Simulation summary

BiInTa2O8 in P2/c, (010) surface
functional: DFT (r2SCAN)
specific surface energy: 0.78 J m⁻²

IrLaSi3(1 1 0) surface in I4mm, tetragonal
functional: DFT (r2SCAN)
specific surface energy: 1.40 J m⁻²

Pt3TlAs in P4mm, (001) surface
functional: r2SCAN+rVV10
specific surface energy: 0.81 J m⁻²

Fe2ScBC(1 1 2) surface in Cmcm, orthorhombic
functional: DFT (r2SCAN)
specific surface energy: 2.06 J m⁻²

InKSb4(1 0 0) surface in Pnma, orthorhombic
functional: r2SCAN+rVV10
remark: may be polar
specific surface energy: 0.55 J m⁻²

Ni2As(1 1 2) surface in Cmc21, orthorhombic, spin polarization neglected
functional: DFT (r2SCAN)
specific surface energy: 1.27 J m⁻²

ScCu2 in I4/mmm, (112) surface
functional: DFT (r2SCAN)
specific surface energy: 1.54 J m⁻²

Pt3Co13(10-10) surface in P-6m2, hexagonal
functional: DFT (r2SCAN)
specific surface energy: 2.13 J m⁻²